Simulation summary

Q: What does harmonic transition-state theory on rev-vdW-DF2 give for the reaction CH3N(CH3)CHC(CH2)O* + O* → CH3N(CH2)CHC(CH2)O* + OH* on the Cu(111) surface (remark: this method missed its lab check on barriers)?
A: The log10 of the forward rate constant in s⁻¹ (200 °C, per site at unit coverages) is 8.8, the log10 of the forward rate constant in s⁻¹ (300 °C, per site at unit coverages) is 9.6, the log10 of the forward rate constant in s⁻¹ (400 °C, per site at unit coverages) is 10.2 and the log10 of the backward rate constant in s⁻¹ (300 °C, per site at unit coverages) is 8.6.

Q: What does harmonic transition-state theory on rev-vdW-DF2 give for the reaction BCl2* → BCl* + Cl* on Ru(0001) (remark: this method missed its lab check on barriers)?
A: The log10 of the forward rate constant in s⁻¹ (200 °C) is 12.1, the log10 of the forward rate constant in s⁻¹ (300 °C) is 12.2, the log10 of the forward rate constant in s⁻¹ (400 °C) is 12.2 and the log10 of the backward rate constant in s⁻¹ (300 °C, per site at unit coverages) is 2.8.

Task: estimate the harmonic transition-state theory on rev-vdW-DF2 result for breakdown of COOH already adsorbed on Al-terminated θ-CuAl2(001) into co-products CO* and OH* (remark: this method missed its lab check on barriers).
Answer: log10 of the forward rate constant in s⁻¹ (200 °C) 8.3, log10 of the forward rate constant in s⁻¹ (300 °C) 9.0, log10 of the forward rate constant in s⁻¹ (400 °C) 9.5 and log10 of the backward rate constant in s⁻¹ (300 °C, per site at unit coverages) 2.7

Task: estimate the harmonic transition-state theory on rev-vdW-DF2 result for splitting of chemisorbed SiCl2 into adsorbed SiCl and a chlorine adatom on Si-terminated WSi2(112) with the tetragonal structure (remark: this method missed its lab check on barriers).
Answer: log10 of the forward rate constant in s⁻¹ (200 °C) 9.4, log10 of the forward rate constant in s⁻¹ (300 °C) 10.0, log10 of the forward rate constant in s⁻¹ (400 °C) 10.4, log10 of the backward rate constant in s⁻¹ (300 °C, per site at unit coverages) 7.6 and log10 of the reaction probability per collision from the gas (300 °C) 0.0

Q: What does harmonic transition-state theory on optB88-vdW//rev-vdW-DF2 give for the reaction CH2CCH2* → CH2CCH* + H* on Ir(211) (remark: the same calculation in rev-vdW-DF2 missed its lab check on barriers)?
A: The log10 of the forward rate constant in s⁻¹ (200 °C) is 6.4, the log10 of the forward rate constant in s⁻¹ (300 °C) is 7.5, the log10 of the forward rate constant in s⁻¹ (400 °C) is 8.3, the log10 of the backward rate constant in s⁻¹ (300 °C, per site at unit coverages) is 3.8 and the log10 of the reaction probability per collision from the gas (300 °C) is 0.0.

Task: estimate the harmonic transition-state theory on rev-vdW-DF2 result for *PH3 → *PH2 + *H on Mo3Si(110) (Si-terminated) (remark: this method missed its lab check on barriers).
Answer: log10 of the forward rate constant in s⁻¹ (200 °C) 8.7, log10 of the forward rate constant in s⁻¹ (300 °C) 9.3, log10 of the forward rate constant in s⁻¹ (400 °C) 9.8, log10 of the backward rate constant in s⁻¹ (300 °C, per site at unit coverages) 11.0 and log10 of the reaction probability per collision from the gas (300 °C) 0.0

Q: What does harmonic transition-state theory on rev-vdW-DF2 give for the surface dissociation step CH3C(O)CHC(CH2)O* + * → CH3CCHC(CH2)O* + O* on Al/Co-terminated CoAl(110) (remark: this method missed its lab check on barriers; the program warned about an electronic state)?
A: The log10 of the forward rate constant in s⁻¹ (200 °C) is 5.6, the log10 of the forward rate constant in s⁻¹ (300 °C) is 6.9, the log10 of the forward rate constant in s⁻¹ (400 °C) is 7.9 and the log10 of the backward rate constant in s⁻¹ (300 °C, per site at unit coverages) is 4.0.

Q: What does harmonic transition-state theory on RPBE//rev-vdW-DF2 give for RhCl(CO)2* → RhCl(CO)* + CO* on Rh(111) precovered with 11.9 H atoms/nm² (1.01 nm² cell) (remark: may be too fast, as any rise to the separated fragments isn't counted)?
A: The log10 of the forward rate constant in s⁻¹ (200 °C) is 10.3, the log10 of the forward rate constant in s⁻¹ (300 °C) is 10.8, the log10 of the forward rate constant in s⁻¹ (400 °C) is 11.1 and the log10 of the reaction probability per collision from the gas (300 °C, if the layer doesn't block it) is 0.0.

Q: What does harmonic transition-state theory on RPBE//rev-vdW-DF2 give for I transfer to the surface, SiI2OC(CH3)(CHC(CH3)(O))* → SiIOC(CH3)(CHC(CH3)(O))* + I*, on Si-terminated CoSi2(111)?
A: The log10 of the forward rate constant in s⁻¹ (200 °C) is 11.3, the log10 of the forward rate constant in s⁻¹ (300 °C) is 11.5, the log10 of the forward rate constant in s⁻¹ (400 °C) is 11.6 and the log10 of the backward rate constant in s⁻¹ (300 °C, per site at unit coverages) is 9.0.

Task: estimate the harmonic transition-state theory on rev-vdW-DF2 result for the reaction Al(CH3)2Cl* → Al(CH3)Cl* + CH3* on Mo(321) (remark: this method missed its lab check on barriers; a lower path, on which other bonds change too, may exist; it probably has a faster way to split; further bonds break past the saddle).
Answer: log10 of the forward rate constant in s⁻¹ (200 °C) 9.8, log10 of the forward rate constant in s⁻¹ (300 °C) 10.3, log10 of the forward rate constant in s⁻¹ (400 °C) 10.7, log10 of the backward rate constant in s⁻¹ (300 °C, per site at unit coverages) 4.8 and log10 of the reaction probability per collision from the gas (300 °C) 0.0

Q: What does harmonic transition-state theory on RPBE//rev-vdW-DF2 give for the surface step NH3* + F* ⟶ NH2* + HF* on TaSi2(10-12) terminated by Si (remark: the saddle is mainly another motion than the bond's breaking)?
A: The log10 of the forward rate constant in s⁻¹ (200 °C, per site at unit coverages) is 1.2, the log10 of the forward rate constant in s⁻¹ (300 °C, per site at unit coverages) is 3.3, the log10 of the forward rate constant in s⁻¹ (400 °C, per site at unit coverages) is 4.7 and the log10 of the backward rate constant in s⁻¹ (300 °C, per site at unit coverages) is 7.4.

Task: estimate the harmonic transition-state theory on RPBE//rev-vdW-DF2 result for cyclo[CH2CH2CH2CH2CH]* → cyclo[CH2CH2CH2CHCH]* + H* on N/Ti-terminated TiN(100).
Answer: log10 of the forward rate constant in s⁻¹ (200 °C) 3.2, log10 of the forward rate constant in s⁻¹ (300 °C) 5.0, log10 of the forward rate constant in s⁻¹ (400 °C) 6.3 and log10 of the backward rate constant in s⁻¹ (300 °C, per site at unit coverages) 8.3

Task: estimate the harmonic transition-state theory on rev-vdW-DF2 result for dissociation of adsorbed CNH into adsorbed CN and an adsorbed H atom on Si-terminated MnP-type RhSi(011) (axes b < a < c) (remark: this method missed its lab check on barriers).
Answer: log10 of the forward rate constant in s⁻¹ (200 °C) 5.8, log10 of the forward rate constant in s⁻¹ (300 °C) 7.3, log10 of the forward rate constant in s⁻¹ (400 °C) 8.3 and log10 of the backward rate constant in s⁻¹ (300 °C, per site at unit coverages) 4.8

Task: estimate the harmonic transition-state theory on optB88-vdW//rev-vdW-DF2 result for the reaction Al(C2H5)Cl* → Al(C2H5)* + Cl* on Al-terminated Al3Ti(110) (remark: the same calculation in rev-vdW-DF2 missed its lab check on barriers).
Answer: log10 of the forward rate constant in s⁻¹ (200 °C) 10.2, log10 of the forward rate constant in s⁻¹ (300 °C) 10.7, log10 of the forward rate constant in s⁻¹ (400 °C) 11.0 and log10 of the backward rate constant in s⁻¹ (300 °C, per site at unit coverages) 12.6

Q: What does harmonic transition-state theory on RPBE//rev-vdW-DF2 give for H loss from adsorbed Mo(NH3)(PF3) to give Mo(NH2)(PF3)* and H* on β-Mo2N(001) with Mo/N termination?
A: The log10 of the forward rate constant in s⁻¹ (200 °C) is 5.4, the log10 of the forward rate constant in s⁻¹ (300 °C) is 6.6, the log10 of the forward rate constant in s⁻¹ (400 °C) is 7.4 and the log10 of the backward rate constant in s⁻¹ (300 °C, per site at unit coverages) is 1.8.

Q: What does harmonic transition-state theory on r²SCAN+rVV10//rev-vdW-DF2 give for the surface dissociation step AlBr2I* + * → AlBr2* + I* on Al/Sc-terminated Al3Sc(111) (remark: the same calculation in rev-vdW-DF2 missed its lab check on barriers; the saddle has no imaginary mode on a rigid slab)?
A: The log10 of the forward rate constant in s⁻¹ (200 °C) is 11.2, the log10 of the forward rate constant in s⁻¹ (300 °C) is 11.4, the log10 of the forward rate constant in s⁻¹ (400 °C) is 11.5, the log10 of the backward rate constant in s⁻¹ (300 °C, per site at unit coverages) is 9.8 and the log10 of the reaction probability per collision from the gas (300 °C) is 0.0.

Q: What does harmonic transition-state theory on rev-vdW-DF2 give for splitting of chemisorbed SiCl3F into adsorbed SiCl3 and a fluorine adatom on Si-terminated MoSi2(112) with the tetragonal structure (remark: this method missed its lab check on barriers)?
A: The log10 of the forward rate constant in s⁻¹ (200 °C) is 1.1, the log10 of the forward rate constant in s⁻¹ (300 °C) is 3.1, the log10 of the forward rate constant in s⁻¹ (400 °C) is 4.4, the log10 of the backward rate constant in s⁻¹ (300 °C, per site at unit coverages) is -7.4 and the log10 of the reaction probability per collision from the gas (300 °C) is -10.0.

Task: estimate the harmonic transition-state theory on optB88-vdW//rev-vdW-DF2 result for the reaction CCHCHCO* → CHCHC* + CO* on Ni(111) (remark: the same calculation in rev-vdW-DF2 missed its lab check on barriers).
Answer: log10 of the forward rate constant in s⁻¹ (200 °C) 6.8, log10 of the forward rate constant in s⁻¹ (300 °C) 7.9, log10 of the forward rate constant in s⁻¹ (400 °C) 8.7 and log10 of the backward rate constant in s⁻¹ (300 °C, per site at unit coverages) 2.1

Task: estimate the harmonic transition-state theory on RPBE//rev-vdW-DF2 result for the reaction Ti(Cp)* → Ti* + (Cp)* on Si-terminated C49-TiSi2(021) (axes a < c < b) (remark: no saddle, and the path may rise further).
Answer: log10 of the forward rate constant in s⁻¹ (200 °C) -10.0, log10 of the forward rate constant in s⁻¹ (300 °C) -5.9, log10 of the forward rate constant in s⁻¹ (400 °C) -3.1 and log10 of the backward rate constant in s⁻¹ (300 °C, per site at unit coverages) 13.1

Q: What does harmonic transition-state theory on r²SCAN+rVV10//rev-vdW-DF2 give for the reaction cyclo[CH(SiI2)CHCHCHCH]* → (Cp)* + SiI2* on Ni-terminated δ-Ni2Si(100) (axes b < a < c) (remark: the same calculation in rev-vdW-DF2 missed its lab check on barriers)?
A: The log10 of the forward rate constant in s⁻¹ (200 °C) is -3.5, the log10 of the forward rate constant in s⁻¹ (300 °C) is -0.4 and the log10 of the forward rate constant in s⁻¹ (400 °C) is 1.8.

Task: estimate the harmonic transition-state theory on rev-vdW-DF2 result for the elementary step CH2OH* → CH2* + OH* on HfN(100) with mixed Hf/N termination (remark: this method missed its lab check on barriers; the program warned about an electronic state).
Answer: log10 of the forward rate constant in s⁻¹ (200 °C) 8.8, log10 of the forward rate constant in s⁻¹ (300 °C) 9.6, log10 of the forward rate constant in s⁻¹ (400 °C) 10.2 and log10 of the backward rate constant in s⁻¹ (300 °C, per site at unit coverages) -1.7

Task: estimate the harmonic transition-state theory on r²SCAN+rVV10//rev-vdW-DF2 result for the reaction HCl* + O* → OH* + Cl* on Co/Si-terminated CoSi(100) (remark: the same calculation in rev-vdW-DF2 missed its lab check on barriers; the energy of spin polarization is rev-vdW-DF2's; no saddle, as the path falls straight to the products; the slab's lower magnetic state isn't used).
Answer: log10 of the forward rate constant in s⁻¹ (200 °C, per site at unit coverages) 10.6, log10 of the forward rate constant in s⁻¹ (300 °C, per site at unit coverages) 10.8, log10 of the forward rate constant in s⁻¹ (400 °C, per site at unit coverages) 11.0 and log10 of the backward rate constant in s⁻¹ (300 °C, per site at unit coverages) 1.4

Q: What does harmonic transition-state theory on rev-vdW-DF2 give for decomposition of adsorbed CNH to adsorbed NH and adsorbed atomic carbon on Al-terminated RuAl(100) (remark: this method missed its lab check on barriers)?
A: The log10 of the forward rate constant in s⁻¹ (200 °C) is 0.8, the log10 of the forward rate constant in s⁻¹ (300 °C) is 3.0, the log10 of the forward rate constant in s⁻¹ (400 °C) is 4.5 and the log10 of the backward rate constant in s⁻¹ (300 °C, per site at unit coverages) is 4.8.

Q: What does harmonic transition-state theory on r²SCAN+rVV10//rev-vdW-DF2 give for the reaction cyclo[CH(SiCl2)CHCHCHCH]* → (Cp)* + SiCl2* on Si-terminated ZrSi2(021) (axes c < a < b) (remark: the same calculation in rev-vdW-DF2 missed its lab check on barriers)?
A: The log10 of the forward rate constant in s⁻¹ (200 °C) is 5.4, the log10 of the forward rate constant in s⁻¹ (300 °C) is 6.8, the log10 of the forward rate constant in s⁻¹ (400 °C) is 7.7 and the log10 of the backward rate constant in s⁻¹ (300 °C, per site at unit coverages) is 2.8.

Q: What does harmonic transition-state theory on optB88-vdW//rev-vdW-DF2 give for CH3NC(CH3)(O)NCH3* → CH3NC(CH3)(O)NCH2* + H* on Co(0001) (remark: the same calculation in rev-vdW-DF2 missed its lab check on barriers)?
A: The log10 of the forward rate constant in s⁻¹ (200 °C) is 7.8, the log10 of the forward rate constant in s⁻¹ (300 °C) is 8.8, the log10 of the forward rate constant in s⁻¹ (400 °C) is 9.4 and the log10 of the backward rate constant in s⁻¹ (300 °C, per site at unit coverages) is 7.4.

Q: What does harmonic transition-state theory on r²SCAN+rVV10//rev-vdW-DF2 give for the surface reaction CH2CO* → CH2C* + O* on the Si-terminated IrSi(011) surface (axes b < a < c) (remark: the same calculation in rev-vdW-DF2 missed its lab check on barriers)?
A: The log10 of the forward rate constant in s⁻¹ (200 °C) is -3.0, the log10 of the forward rate constant in s⁻¹ (300 °C) is -0.2, the log10 of the forward rate constant in s⁻¹ (400 °C) is 1.9, the log10 of the backward rate constant in s⁻¹ (300 °C, per site at unit coverages) is 8.5 and the log10 of the reaction probability per collision from the gas (300 °C) is 0.0.

Task: estimate the harmonic transition-state theory on r²SCAN+rVV10//rev-vdW-DF2 result for the reaction WH2(cyclo[CCHCHCHCH])(Cp)* → WH2(Cp)* + cyclo[CCHCHCHCH]* on W(110) (remark: the same calculation in rev-vdW-DF2 missed its lab check on barriers).
Answer: log10 of the forward rate constant in s⁻¹ (200 °C) 1.4, log10 of the forward rate constant in s⁻¹ (300 °C) 3.5, log10 of the forward rate constant in s⁻¹ (400 °C) 5.0 and log10 of the backward rate constant in s⁻¹ (300 °C, per site at unit coverages) 2.6